monoclinic lithium lutetium chloride LiLuCl4 (100) surface (space group P2/c) / r2SCAN (remark: may be polar) / γ_surf 0.97 J/m2